DFT results

[optB86b-vdW] PtSSe (Se-Pt-S from the bottom) on ZrS2 bilayer sliding from AbC AbC to AbC BcA stacking, stacking order: bottom → top, anions: uppercase, in-plane lattices: strained to match (remark: not checked against measurements; sensitive to the choice of valence shells): binding energy between the layers in AbC AbC stacking = 23.05 meV Å⁻², E_b for sliding from AbC AbC stacking = 31.15 meV per unit cell, sliding barrier per unit area out of AbC AbC stacking = 2.716 meV Å⁻², energy barrier for sliding out of AbC BcA stacking = 6.30 meV per unit cell, theoretical interlayer shear strength, sliding out of AbC AbC stacking = 561 MPa
[rev-vdW-DF2] ZrSSe/ZrSe2 van der Waals bilayer sliding from AbC AcB to AbC BaC stacking, upper ZrSSe layer with Se facing ZrSe2, S facing vacuum and Zr in between, stacking order: bottom → top, anions: uppercase, in-plane lattices: strained to match (remark: not checked against measurements; sensitive to the choice of valence shells): E_b in AbC AcB stacking = 19.11 meV Å⁻², E_b for sliding out of AbC AcB stacking = 14.77 meV per unit cell, area-normalized sliding barrier from AbC AcB stacking = 1.219 meV Å⁻², E_b for sliding out of AbC BaC stacking = 12.37 meV per unit cell, peak shear stress τ_max, sliding from the AbC AcB stacking = 276 MPa
[rev-vdW-DF2] 5-layer stack of WSe2 in AbA BcB AbA BcB CbC stacking, bottom-up stacking notation, uppercase anions (remark: not checked against measurements; sensitive to the choice of valence shells): interlayer binding energy per interface = 22.63 meV Å⁻²
[rev-vdW-DF2] WSe2 monolayer on a polar CuBiP2Se6 monolayer, 2×2/1×1 stack, matching strain applied to the polar layer, its Cu-free side facing WSe2 and its polarization P pointing away (remark: not checked against measurements; sensitive to the choice of valence shells): interlayer binding energy per unit area = 17.35 meV Å⁻², d_int (distance between the layers' facing atomic planes) = 3.380 Å
[rev-vdW-DF2] monolayer H-MoTe2 on a monolayer of polar Ga2S3 isostructural with α-In2Se3, 1×1 on 1×1 cells, the polar layer strained to fit, the polar layer's dipole towards H-MoTe2, which lies on its fourfold side (remark: not checked against measurements; sensitive to the choice of valence shells): interlayer binding energy per unit area = 19.44 meV Å⁻², d_int (distance between the layers' facing atomic planes) = 3.290 Å
[r2SCAN+rVV10] 5-layer MoSe2 stacked AbA BcB AbA BcB CaC from bottom to top, bottom-up stacking notation, uppercase anions (remark: not checked against measurements): interlayer binding energy per interface = 21.73 meV Å⁻²
[optB86b-vdW] stack of α-In2Se3-type In2S3 (fourfold side up), α-In2Se3-type In2S3 (fourfold side down) and α-In2Se3-type In2S3 (fourfold side down) (bottom to top) in AcBbA BcCaB CaAbC stacking, bottom-up stacking notation, uppercase anions (remark: not checked against measurements; rough, as the gap is nearly or fully closed; this method probably binds layers somewhat too strongly): interlayer binding energy per interface = 19.47 meV Å⁻²
[LDA] a parallel bilayer of GaSe sliding from AbbA BccB to AbbA CaaC stacking, at +2% biaxial strain, sites lettered from the bottom, anions in capitals (remark: not checked against measurements; the LDA lacks long-range dispersion): interlayer binding energy per unit area = 9.35 meV Å⁻²
[optB86b-vdW] an antiparallel bilayer of MgBr2 on HfSe2 sliding from AbC AcB to AbC BaC stacking, sites lettered from the bottom, anions in capitals, strained to a common lattice (remark: not checked against measurements; sensitive to the choice of valence shells): E_b in AbC AcB stacking = 18.30 meV Å⁻², E_b for sliding out of AbC AcB stacking = 15.95 meV per unit cell, area-normalized sliding barrier from AbC AcB stacking = 1.301 meV Å⁻², E_b for sliding out of AbC BaC stacking = 8.13 meV per unit cell, peak shear stress τ_max, sliding from the AbC AcB stacking = 277 MPa
[r2SCAN+rVV10] 6-layer stack of BN in Ab Bc Ab Ca Ab Bc stacking, bottom-up stacking notation, uppercase anions (remark: not checked against measurements): interlayer binding energy per interface = 21.71 meV Å⁻²
[r2SCAN+rVV10] a bilayer of GaSe-type GaInS2 (S-In-Ga-S from the bottom) on PtSe2 sliding from AbC AccA to AbC BaaB stacking, sites lettered from the bottom, anions in capitals, strained to a common lattice (remark: not checked against measurements): interlayer binding energy (in AbC BaaB stacking) = 16.81 meV/Å², interlayer sliding barrier for sliding away from AbC BaaB stacking = 17.04 meV per unit cell, sliding barrier per area (out of AbC BaaB stacking) = 1.439 meV/Å², sliding energy barrier per cell from AbC AccA stacking = 16.72 meV per unit cell
[rev-vdW-DF2] bilayer of GaSe-type Ga2SSe (Se-Ga-Ga-S from the bottom) on HfS2 sliding from AbC AbbA to AbC BccB stacking, stacking order: bottom → top, anions: uppercase, in-plane lattices: strained to match (remark: not checked against measurements; sensitive to the choice of valence shells): interlayer binding energy (in AbC AbbA stacking) = 17.65 meV/Å², E_barrier for interlayer sliding out of AbC AbbA stacking = 19.51 meV per unit cell, sliding energy barrier per unit area out of AbC AbbA stacking = 1.687 meV Å⁻², sliding barrier per unit cell out of AbC BccB stacking = 6.85 meV per unit cell, peak interlayer shear stress (out of AbC AbbA stacking) = 358 MPa
[optB86b-vdW] bilayer of GaSe-type GaInTe2 (Te-In-Ga-Te from the bottom) on GaSe-type GaInTe2 (Te-Ga-In-Te from the bottom) sliding from AbbA BccB to AbbA CaaC stacking, bottom-up stacking notation, uppercase anions (remark: not checked against measurements; sensitive to the choice of valence shells): interlayer binding energy per unit area = 18.60 meV Å⁻², sliding energy barrier = 21.63 meV per unit cell, area-normalised energy barrier to interlayer sliding = 1.421 meV Å⁻², maximum interfacial shear stress between the sliding layers = 300 MPa